First-principles data

According to SevenNet-0 (machine-learned potential), AgBa$_2$NNi (space group P4/mmm) has a volume per atom of 25 Å3/atom.